Ag1 C1 Ru1 Y2 in P4/mmm, N substituting for C, sublattice concentration 1/6 / DFT (PBEsol) / density of states within about 0.4 eV of the Fermi level: 0.431 states/eV per atom
Pt2 Te3 in R-3c / SOGGA11 / density of states within about 0.4 eV of the Fermi level: 0.468 states/eV per atom
Zr3NiCu2Al3 in P-62m / TASK / density of states within about 0.4 eV of the Fermi level: 0.443 states/eV per atom
Mo7Ni in Im-3m, neutral Ni vacancy, 32-atom cell / r²SCAN+SOC (remark: doubtful: the average over energy may be far from the value at the Fermi level itself, and can even change the other way) / density of states within about 0.4 eV of the Fermi level: 0.819 states/eV per atom
D019 WCo₃, Mo substituting for Co, sublattice concentration 1/18 / r²SCAN+rVV10 / density of states within about 0.4 eV of the Fermi level: 0.667 states/eV per atom / spin polarisation near the Fermi level: -11.57 % / net spin moment of the cell: 10.19 μB / largest spin moment on one atom: 1.025 μB
C2 Hf5 Ta1 in P3m1, neutral interstitial O atom, periodic cell with 32 atoms / r²SCAN-L / density of states within about 0.4 eV of the Fermi level: 0.635 states/eV per atom
Ca3 Cu2 in P4/mbm, Pt substituting for Cu, sublattice concentration 1/12 / HSE06 hybrid DFT / density of states within about 0.4 eV of the Fermi level: 0.548 states/eV per atom
corundum-type V₂O₃ in R-3c, S substituting for O, sublattice concentration 1/24 / HSE06 hybrid DFT / density of states within about 0.4 eV of the Fermi level: 0.009 states/eV per atom / net spin moment of the cell: 32 μB / largest spin moment on one atom: 1.672 μB
LaAuCu4 in F-43m, neutral La vacancy, 24-atom cell / r2SCAN meta-GGA / density of states within about 0.4 eV of the Fermi level: 0.444 states/eV per atom
Al5 Ca2 Sn1 Sr3 in P-6m2, neutral interstitial H atom, periodic cell with 33 atoms / r2SCAN meta-GGA / density of states within about 0.4 eV of the Fermi level: 0.409 states/eV per atom
La1 Si1 Zn1 in P6₃/mmc / MS1 / density of states within about 0.4 eV of the Fermi level: 0.577 states/eV per atom
Sn8Ge7Si in P1 / HSE06 hybrid DFT (remark: doubtful) / density of states within about 0.4 eV of the Fermi level: 0.058 states/eV per atom